First-principles data

molybdenum mononitride (MoN) (Pnma), molybdenum-site osmium (Os_Mo)
functional: RPBE on r2SCAN geometries
remark: not checked against measurements; the perfect host can distort, which makes this less sure
dissolution energy of Os with elemental bulk Os and Mo as reference states: 2.54 eV

fluorinated m-HfO2(001) (7.6 bridging F nm⁻²), recoil ejection of O from the surface, single trajectory, 16.74 eV given to the O 0.21 Å lower than the top atom of the slab (2 O-Hf bonds to the surface), directed 50° off the outward normal along a random unobstructed azimuth, 1.06 nm² lateral cell, 0 K
functional: r2SCAN molecular dynamics
O rise (t = 5.84 fs): 0.52 angstrom
O rise (t = 12.24 fs): 1.03 angstrom
O rise (t = 20.28 fs): 1.52 angstrom
O rise (t = 32.16 fs): 2.03 angstrom
O rise (t = 47.57 fs): 2.53 angstrom
O rise (t = 63.66 fs): 3.01 angstrom

gas-phase ligand exchange Mo(CH2CHCH2)Cp(CO)2 + TiCl4 → MoCpCl(CO)2 + Ti(CH2CHCH2)Cl3
functional: transition-state theory with Eckart tunneling on PBE0-D3(BJ)//ωB97X-D3(BJ)
remark: not checked against measurements
log₁₀[k∞(100 °C)/(cm³ molec⁻¹ s⁻¹)]: -36.3
log₁₀[k∞(200 °C)/(cm³ molec⁻¹ s⁻¹)]: -31.8
log₁₀[k∞(300 °C)/(cm³ molec⁻¹ s⁻¹)]: -28.9
log₁₀[k∞(400 °C)/(cm³ molec⁻¹ s⁻¹)]: -26.8

OH-terminated α-cristobalite SiO2(101) with 4.9 OH nm⁻² as single silanols, reaction O-SiHCl2* + NH3 → O-SiCl2(NH2)* + H2 (co-reactant's ligand exchange; following O-H* + SiHCl3 → O-SiHCl2* + HCl; the grafted Si is bonded to one O of the surface), 1.63 nm² supercell
functional: HSE06-D3(BJ)//r2SCAN+rVV10
remark: not checked against measurements
reactant adsorption energy (negative if bound): -0.72 eV
reaction energy from separated reactants to separated products: -0.68 eV
reaction energy ΔE at the best site sampled, with reactants and products at infinite separation: -0.80 eV
reaction energy ΔE from non-interacting reactants to adsorbed products, desorption not included: -0.79 eV
desorption energy of the gas-phase product: 0.11 eV

HZO (HfZrO4) (Pc), complex of hafnium-site lanthanum and the hydrogen interstitial (La_Hf–H_i), polar orthorhombic phase, Hf and Zr in alternate (001) planes, charge -1, spin 1/2, about C1 symmetry, nucleus: Hf with 7 O at 2.07 to 2.20 Å, 3.39 Å from the atom with the most spin
functional: hybrid DFT (HSE06)
remark: this charge is never the stable one
atomic spin population (Voronoi partitioning): 0.043 electrons
integrated p spin density inside the atomic PAW sphere: 0.001 electrons
atomic d spin population ρd (PAW sphere): 0.037 electrons

4H-polytype SiC(0001) with every topmost Si atom bearing one OH, ordered monolayer of the aminosilane C15H33NSi (O-H* + R-SiMe2(NMe2) → O-SiMe2R* + HNMe2, R = undec-10-enyl), surface density 2.04 molecules per nm², 1 in each cell
functional: rev-vdW-DF2
remark: this kind of calculation missed its lab check; on the hexagonally stacked one of this polytype's two terraces; such tilts were far too large; the reference surface relaxed to a lower form
chain tilt θt away from the perpendicular to the surface: 66 degrees

N2O* → NO* + N* on EtCp-precovered Rh(111) (1.9 EtCp/nm²), surface cell area 1.57 nm²
functional: rev-vdW-DF2
remark: this method missed its lab check on clean surfaces' barriers; the clean surface's cell may differ in width
difference in gas-referenced transition-state energy between the covered and clean surfaces (covered − clean): 0.02 eV

trinickel silicide (Ni3Si) (Pm-3m), silicon-site calcium (Ca_Si)
functional: DFT (r2SCAN)
remark: not checked against measurements
dissolution energy of Ca with elemental bulk Ca and Si as reference states: 3.37 eV

c-silicon, complex of a substitutional gold impurity and a substitutional gallium impurity (Au_Si–Ga_Si), total magnetization (μB): 2 for q = 0, 1 for q = -1
functional: hybrid DFT (HSE06)
remark: the spin is unsure; such barriers missed their lab check, and real ones can be far lower
Marcus-theory energy barrier to electron capture, initial charge 0: 0.19 eV
Marcus hole-capture barrier, q = -1: 0.45 eV

low-density non-crystalline InGaZnO4 (mass density 5.53 g/cm³), H atom (neighbours Zn at 1.82 Å (which has 3 O), In at 1.85 Å (4 O); nearest O at 2.33 and 2.58 Å) at an O vacancy holding one H (charge 0; as H on metal; the missing O was bonded to 2 In and 1 Ga; nearest metals In at 1.7 Å, In at 2.1 Å, Ga at 2.9 Å, Zn at 3.0 Å and Ga at 3.1 Å)
functional: DFT (r2SCAN)
remark: a learned potential made the glass; it may ionize in a larger cell; this form is never the stable one in HSE06
site-projected s spin magnetisation (PAW sphere): 0.045 electrons

rhombohedral bismuth telluride, sodium interstitial (Na_i)
functional: hybrid DFT (HSE06)
remark: a lower state may be missing; this method missed its lab check
most positive stable charge state: 1 e
lowest stable charge state: 0.00 e

β-silicon nitride (P6_3/m), nitrogen-site arsenic (As_N), N Wyckoff position 6h, defect charge +2, As displaced on relaxation, similar to a close interstitial-vacancy pair
functional: r2SCAN + T-matrix
remark: not checked against measurements; the defect's scattering is probably a little low; a charged defect's resonance can depend on the cell's size; this method makes the pure crystal's conductivity far too high
lowest resonance frequency of phonon scattering from scattering phase shifts, sharp and broad resonances alike: 2.8 THz

hydroxylated α-Al2O3(0001), with 15.3 bridging OH per nm², band of the antisymmetric Mo-F stretch of F bonded to Mo (mixed with the Mo-O stretch of OH bonded to Mo; the higher in wavenumber of 2 such; one mode per cell) at the reacting site after the step O-MoF5* + H2O → O-MoF4(OH)* + HF (earlier: MoF6 binds at O-H and loses F as HF), 1.4 nm² cell
functional: DFT (PBEsol)
remark: not checked against measurements; the product may have lower forms; less sure, as it couples to atoms that were held; rough, from few k-points
IR intensity per cell summed over both in-plane directions: 250 km/mol

co-substituted orthorhombic ZrO2 (space group Pbcn, No. 60) with 6.25% La occupancy of the cation sites and 3.12% Cl occupancy of the anion sites, cell and ions relaxed to zero stress, single Zr30La2O62Cl2 SQS cell
functional: HSE06 on r2SCAN+rVV10 geometries
remark: not checked against measurements
relative energy with respect to the ferroelectric Pca2_1 phase: 9.6 meV per formula unit

H2(ads) → 2 H(ads) on the Ru(0001) surface with a preadsorbed Me-amd coverage of 3.1 nm⁻², 1.59 nm² cell, Me-amd: N,N'-dimethylacetamidinate
functional: r2SCAN+rVV10//rev-vdW-DF2
remark: the same calculation in rev-vdW-DF2 missed its lab check on clean surfaces' barriers; no saddle was found on the path; the clean surface's cell may differ in width
adsorbate-induced change in the proposed pathway's maximum energy with respect to the clean surface (gas reference): 0.21 eV

titanium dioxide (TiO2) (P4_2/mnm), rutile-type, [100] uniaxial tension, all other stress components relaxed
functional: DFT (r2SCAN)
remark: this method missed its lab check; in r2SCAN an instability sets in before the peak
ideal tensile strength (ITS, first local maximum in true stress): 33.2 GPa
σ_ideal/E: 0.217